DFT results

formula; symmetry; system; measured; method; result
reidite (ZrSiO₄); -; under biaxial strain of +1.5% in the (110) plane; unstrained ZrSiO4 (zircon): refractive index 1.923 (at 589 nm, birefringent); HSE06+BSE; "binding energy of the first direct exciton 0.796 eV; lowest dipole-allowed exciton energy 5.257 eV; index of refraction at 589 nm (excitons included) 2.118"
ScNbO4; Cmmm; -1.6% uniaxial strain along [100]; -; G0W0+BSE; "binding energy of the first direct exciton 0.595 eV; index of refraction at 589 nm (excitons included) 2.375"
gamma-glycine (C2H5NO2); P31; at 4 GPa; -; HSE06+BSE; "binding energy of the first direct exciton 3.092 eV; index of refraction at 589 nm (excitons included) 1.709"
C₁₀H₁₀Cl₂CdN₆O₂; P1̄; -; -; G0W0+BSE; "binding energy of the first direct exciton 2.213 eV; index of refraction at 589 nm (excitons included) 1.779"
HfBaAsPO₈; Cm; +2.4% biaxial strain parallel to (100), zero out-of-plane strain; -; HSE06+BSE; "binding energy of the first direct exciton 1.556 eV; lowest dipole-allowed exciton energy 4.768 eV; index of refraction at 589 nm (excitons included) 1.796"
Rb₄O₈ICl₃; Imm2; -; -; HSE06+BSE; binding energy of the first direct exciton 2.128 eV
GeCl3; R-3; at 1 GPa; -; G0W0+BSE; "binding energy of the first direct exciton 1.317 eV; lowest dipole-allowed exciton energy 5.615 eV; strong optical absorption onset E_onset at 10 μm⁻¹ 5.450 eV; reflectance R at λ = 589 nm 7.413 %; refractive index n (λ = 589 nm) 1.748"
Al₃ScN₄; P4̄3m; -; -; HSE06+BSE; "binding energy of the first direct exciton 0.476 eV; index of refraction at 589 nm (excitons included) 2.302"